DFT results

compound & space group & system & theory & remark & result & experiment \\
\hline
thorium dioxide & P-3m1, #164 & - & HSE06 & - & energy of formation -3.62 eV per atom & ThO2 (Fm-3m): formation enthalpy = -291.6 kcal/mol (298 K) \\
ScNiAs & F-43m, #216 & - & PBEsol & without LO-TO splitting & top optical phonon 271 cm⁻¹ & - \\
HfSe3 & P21/m & temperature: 300 & Boltzmann equation in PET-OMAD (on a structure that the potential relaxed and DFT didn't) & - & mean lattice thermal conductivity at 300 K by the Boltzmann equation in a learned potential 3.60 W/(m K); lattice thermal conductivity in its best direction at 300 K by the Boltzmann equation in a learned potential 5.50 W/(m K); lattice thermal conductivity in its worst direction at 300 K by the Boltzmann equation in a learned potential 0.30 W/(m K); ratio of the best direction's lattice thermal conductivity to the worst's at 300 K by the Boltzmann equation in a learned potential 15.78; mean lattice thermal conductivity with one isotope of each element at 300 K by the Boltzmann equation in a learned potential 3.60 W/(m K); mean width of the phonons, as a share of their frequency, at 300 K by the Boltzmann equation in a learned potential 2.7 % & - \\
TiNbC & R3m, #160 & - & r2SCAN, from the optical spectrum & - & plasma energy of the free electrons 4.43 eV & - \\
Zn₃S₄ & C2/c, #15 & - & r2SCAN & - & energy of formation -0.74 eV per atom & - \\
BaCu2Se2 & Pnma & - & r2SCAN+rVV10 & - & hole mass in the heaviest direction 1.64 mₑ; holes' distance to the next band at their edge 0.24 eV; electrons' least distance to the next band, among the states near their edge 0.05 eV; holes' least distance to the next band, among the states near their edge 0.15 eV; distance from the electrons' edge to the other spin's 0.00 eV; distance from the holes' edge to the other spin's 0.00 eV & - \\
CsPbI3 & Cmcm & - & r2SCAN+rVV10 & - & lowest optical vibration 24 cm⁻¹; top vibration frequency 121 cm⁻¹ & - \\
YNiSi & P-6m2, #187 & wavelength: 633, thickness: 10 & PBEsol, from the optical spectrum & - & plasma energy of the free electrons 4.94 eV & - \\